crystal & case & theory & remark & Bader charge of the reacting W atom at the transition state [e] & Bader charge of the reacting C atom at the transition state [e] & Bader charge of the reacting H atom at the transition state [e] \\
\hline
W(110), with half a layer of O in threefold hollows (2×1) & reaction Ru(EtCp)2 → C14H17Ru* + H* (by C-H scission, on the surface's metal atoms; Ru(EtCp)2 = bis(ethylcyclopentadienyl)ruthenium) at a full inhibitor layer of aniline (bound by aniline → C6H6N* + ½ H2; 3.5 per nm²), 1.70 nm² cell & r2SCAN+rVV10 & an unconfirmed saddle; the inhibitors move aside, over an unknown barrier & 0.91 & -0.35 & -0.20 \\